orthorhombic CaMnSiS₄ [Ama2] | r2SCAN | E_f -1.35 eV per atom
orthorhombic V₂O₅ (vanadium pentoxide) [Pmmn] | HSE06 | E_f -2.35 eV per atom [observed: formation enthalpy -370.6 kcal/mol, or -2.296 eV/atom (298.15 K)]
rhombohedral MgZnSe₂ [R3m] | r2SCAN+rVV10 | E_f -1.13 eV per atom
trigonal HfW₂O₈ (hafnium tungstate) [P3̄1c] | r2SCAN+rVV10 | E_f -2.68 eV per atom